Simulation summary

compound & system & method & remark & result \\
\hline
CF2O(ads) → CFO(ads) + F(ads) on the Rh(100) surface & - & harmonic transition-state theory on RPBE//rev-vdW-DF2 & the reactant is unbound in this method, so this means little & log10 of the forward rate coefficient in s⁻¹ at 200 °C 11.8; log10 of the forward rate coefficient in s⁻¹ at 300 °C 12.0; log10 of the forward rate coefficient in s⁻¹ at 400 °C 12.2 \\
bare TiO2 anatase (101) surface & I atom (bonded to Hf) of intact adsorbed HfI4, adsorption density 0.86 nm⁻² & PBEsol ΔSCF on r2SCAN+rVV10 geometries & not checked against measurements & I 3d5/2 binding energy shift relative to I bonded to Hf in gas-phase HfI4 -2.50 eV \\